Computed values

According to HSE06, Na on Mg's site in MgO in Fm-3m (in its lowest form at each charge) (remark: the supercell may bias an open shell's anisotropy; not checked against measurements) has a slope of the defect formation energy versus biaxial strain in the (001) plane (tensile positive) for charge state 0 of -82 meV/%, a strain derivative of the defect formation energy for uniaxial stress along [110] (tensile strain positive), charge state 0, minimum over defect orientations of -47 meV/% and a strain derivative of the defect formation energy for uniaxial stress along [110] (tensile strain positive), charge state 0, maximum over defect orientations of -31 meV/%. According to r2SCAN, a Cu atom occupying a Ga lattice site in beta-Ga2O3 in C2/m (ground-state configuration in each charge state) (remark: the supercell may bias an open shell's anisotropy; not checked against measurements) has a biaxial strain coefficient of the formation energy ((001) plane, tensile strain positive) in charge state +1, Fermi energy at the valence-band maximum of 15 meV/% and a dE_f/dε (uniaxial stress ∥ [100], tensile ε > 0, q = +1, EF = E_VBM) of 6 meV/%. According to HSE06, a vacancy of O next to a vacancy of O in alpha-Al2O3 in R-3c (in its lowest form at each charge) (remark: the supercell may bias an open shell's anisotropy; not checked against measurements) has a biaxial strain coefficient of the formation energy ((001) plane, tensile strain positive) in charge state +1, Fermi energy at the valence-band maximum of 95 meV/%, a lowest slope of formation energy vs. tensile strain among defect orientations, uniaxial stress along [100], charge +1, Fermi level at the valence band maximum of 22 meV/% and a max ∂E_form/∂ε for [100] uniaxial stress, tension positive, maximum taken over orientations, charge state q = +1, εF = VBM of 53 meV/%. At the r2SCAN level, W on Hf's site in monoclinic HfO2 in P21/c (in its lowest form at each charge) (remark: the supercell may bias an open shell's anisotropy; not checked against measurements) shows a slope of the defect formation energy versus biaxial strain in the (001) plane (tensile positive) for charge state 0 of 35 meV/% and a dE_f/dε (uniaxial stress ∥ [100], tensile ε > 0, q = 0) of 5 meV/%.